{"formula": "CsRbHOF", "sg": "Cm", "xc": "DFT-PBEsol", "mean distance between the F site and its first-shell neighbors [angstrom]": 2.766}
{"formula": "PtTeF2", "sg": "P21/m", "xc": "r²SCAN+rVV10", "mean distance between the F site and its first-shell neighbors [angstrom]": 2.176}